Q: What does PBEsol give for a (010) slab of Fe2PtNi4 (Cm, #8) (film 5.1 angstroms in thickness)?
A: The work function is 4.64 eV.

Task: estimate the HSE06 result for a (001) film of Zr3Au2Zn4 (about 14 Å thick ({10-11} on the underlying hexagonal axes)).
Answer: work function 4.22 eV

Q: What does r2SCAN+D3(BJ)-ATM give for a (101) slab of MgSc2Ge2 (P4/mbm, #127) (film 12.0 angstroms in thickness)?
A: The work function is 3.51 eV.

Task: estimate the HSE06 result for a (101) film of Ta2Al (about 10 Å thick, with Co for the outermost Al).
Answer: work function 4.30 eV

Task: estimate the HSE06 result for a (101) slab of Fe5CoNi4 (P4/m, #83) (film 8.9 angstroms in thickness).
Answer: work function 3.88 eV

Q: What does HSE06 give for a (100) slab of Ga5Al7 (C2/m, #12) (film 19.7 angstroms in thickness)?
A: The work function is 4.21 eV.

Task: estimate the PBEsol result for the (110) surface of MgMo4Ir5 (P4/mmm) (7.8 Å film).
Answer: work function 4.74 eV

Q: What does HSE06 give for a (110) slab of Zr3Ti2Ag (P4/mmm, #123) (film 10.8 angstroms in thickness)?
A: The work function is 3.85 eV.

Q: What does WC give for a (10-10) slab of Sc3ZnAl3Si2 (P-62m, #189) (film 17.4 angstroms in thickness)?
A: The work function is 3.02 eV.

Q: What does PBEsol give for the (110) surface of ScZrRuIr (F-43m) (9.1 Å film)?
A: The work function is 4.28 eV.

Q: What does r2SCAN+D4 give for the (010) surface of InGaAl2N4 (C2/m) (4.5 Å film)?
A: The work function is 4.57 eV.

Task: estimate the LDA result for the (100) surface of Ca2Ni2Zn (Immm) (6.1 Å film).
Answer: work function 3.34 eV

Task: estimate the PBEsol result for the (001) surface of TiTaO4 (P2/c) (10.0 Å film) (remark: doubtful).
Answer: work function 4.08 eV

Q: What does HSE06 give for a (100) slab of KAgF5 (C2/m, #12) (film 4.2 angstroms in thickness)?
A: The work function is 9.22 eV.

Q: What does PBEsol give for the (10-11) surface of RhPd4 (R-3m) (9.4 Å film)?
A: The work function is 5.05 eV.

Q: What does LDA give for a (100) slab of Ni2CuIn (I-4m2, #119) (film 5.6 angstroms in thickness)?
A: The work function is 4.80 eV.